According to DFT-r2SCAN, Mg₂Ga₈Al (P4/mmm) has a principal component of the electric field gradient at the magnesium site of 0.12 ×10²¹ V/m², a magnesium electric field gradient (EFG) asymmetry parameter of 0.00, an absolute value of eQV_zz/h at the magnesium nucleus of 0.554 MHz, a max. NQR freq. (Mg) of 0.166 MHz, a principal component of the electric field gradient at the aluminum site of -0.10 ×10²¹ V/m² and an aluminum electric field gradient (EFG) asymmetry parameter of 0.00. According to DFT-r2SCAN, WMoB₂ (Amm2) has an E_f of -0.45 eV/atom.